Simulation summary

[r2SCAN+rVV10] Ge-capped Si(001)-(2×1) surface, otherwise clean, reaction SbH* → Sb* + H* (decomposition of an adsorbed fragment; the group's H moves to a surface Ge atom that is two bonds from its site) bridging the two atoms of one dimer (Ge and Ge), computational cell spanning 2.36 nm^2: μz(TS) − μz(initial surface) per cell with z pointing out of the surface = -0.11 e Å, net Hirshfeld charge on the reacting Ge centre at the saddle point = 0.02 e, net Hirshfeld charge on the reacting Sb centre at the saddle point = 0.04 e, net Hirshfeld charge on the reacting H centre at the saddle point = -0.07 e
[r2SCAN+rVV10] hydroxylated α-quartz SiO2(10-10) with 7.6 vicinal silanols nm⁻², etch step (*O)3Si(OH) + HF(g) + H2O(g) → (*O)3SiF + H2O(g) + H2O(g) (HF replacing OH, with H2O as the proton's relay), lateral cell size: 1.31 nm²: Δμ per cell along the outward normal (final minus initial surface, any gaseous product removed) = 0.00 e Å
[r2SCAN+rVV10] Ge(100)-2×1 with the dangling bond of every dimer atom saturated by one F, etch step (*Ge)GeF3 + H2O(g) → *GeH + GeF3(OH)(g) (H2O breaking the last Ge-Ge back bond; once the site has reacted with 2 F2), lateral cell size: 1.28 nm² (remark: may include the relief of strain in an etched pit; other bonds change too): Δμ per cell along the outward normal (final minus initial surface, any gaseous product removed) = 0.15 e Å